First-principles data

| Formula | Symmetry | Case | Functional | Remark | Result |
|---|---|---|---|---|---|
| monoclinic HfO2 | P21/c | interstitial Fe, total magnetic moment 2 μB for q = 0 and 1 μB for q = -1 | r²SCAN + one-dimensional multiphonon theory with HSE06 coupling | such values missed their lab check badly, and real capture can be far faster | direct nonradiative multiphonon electron capture cross section at T = 300 K, initial charge state 0 9.6e-17 cm² |
| corundum (Al2O3) | - | Al-site vanadium, total magnetic moment 2 μB for q = 0 and 3 μB for q = -1 | r²SCAN + one-dimensional multiphonon theory with HSE06 coupling | such values missed their lab check badly, and real capture can be far faster | direct nonradiative multiphonon electron capture cross section at T = 300 K, initial charge state 0 5.3e-20 cm² |
| 4H-SiC | P63mc | Ge on Si's site next to Ti on Si's site, on the hexagonal site of Si and the quasi-cubic site of Si, net spin 0 μB at charge 0 and 1 μB at charge -1 | HISS + one-dimensional multiphonon theory with HSE06 coupling | the pair isn't bound at some charges; such values missed their lab check badly, and real capture can be far faster | direct nonradiative multiphonon electron capture cross section at T = 300 K, initial charge state 0 5.6e-17 cm² |
| bixbyite In2O3 | Ia-3 | Au on In's site, on the In site with 6 O neighbours at a mean 2.18 Å, net spin 1 μB at charge +1 and 0 μB at charge 0, in a metastable form at charge 0 | HISS + one-dimensional multiphonon theory with HSE06 coupling | one charge is never the lowest (negative U); the host also self-traps holes; such values missed their lab check badly, and real capture can be far faster | direct non-radiative multiphonon capture cross-section for holes at 300 K, defect initially in charge state 0 1.1e-16 cm² |
| GaN | - | S-vacancy pair (S_N–V_Ga), total magnetic moment 2 μB for q = 0 and 1 μB for q = -1 | HISS + one-dimensional multiphonon theory with HSE06 coupling | from an extrapolated curve; such values missed their lab check badly, and real capture can be far faster | direct nonradiative multiphonon electron capture cross section at T = 300 K, initial charge state 0 3.8e-22 cm² |
| beta-Ga2O3 | C2/m | Sb on Ga's site, on the Ga site with 6 O neighbours at a mean 2.00 Å, net spin 1 μB at charge +1 and 0 μB at charge 0 | HISS + one-dimensional multiphonon theory with HSE06 coupling | one charge is never the lowest (negative U); from an extrapolated curve; near or past the s-wave limit, so it only shows fast capture; such values missed their lab check badly, and real capture can be far faster | direct nonradiative multiphonon electron capture cross section at T = 300 K, initial charge state +1 3.1e-12 cm² |
| HfZrO4 | Pc | Hf-site Au, total magnetic moment 0 μB for q = +1 and 1 μB for q = 0 | r²SCAN + one-dimensional multiphonon theory with HSE06 coupling | the host also self-traps holes; near or past the s-wave limit, so it only shows fast capture; such values missed their lab check badly, and real capture can be far faster | direct non-radiative multiphonon capture cross-section for holes at 300 K, defect initially in charge state 0 1.1e-14 cm² |
| β-Si3N4 | - | interstitial Ta, total magnetization (μB): 1 for q = 0, 0 for q = -1, metastable minimum for q = -1 | HSE06 + one-dimensional multiphonon theory | one charge is never the lowest (negative U); other routes probably dominate; such values missed their lab check badly, and real capture can be far faster | direct nonradiative multiphonon electron capture cross section at T = 300 K, initial charge state 0 4e-19 cm²; direct nonradiative multiphonon electron capture cross section at T = 150 K, initial charge state 0 5.7e-19 cm²; direct nonradiative multiphonon electron capture cross section at T = 450 K, initial charge state 0 3.3e-19 cm²; Cn (300 K, direct multiphonon capture, defect charge q = 0 before capture) 5.6e-12 cm³/s; thermal activation energy of σn near 300 K, electron capture at q = 0 -0.01 eV |